First-principles data

* an O vacancy with added S near the interface of amorphous HfO2 on amorphous In2O3, 0.6 Å into the amorphous In2O3 from interface 1: TASK (remark: one site in one model; the glass itself may hold the carrier; the passivant doesn't stay bonded at the defect; includes a wider rearrangement of the stack; the same calculation in HSE06 missed its lab check) transition level above valence band of amorphous In2O3 (+6/0) 1.06 eV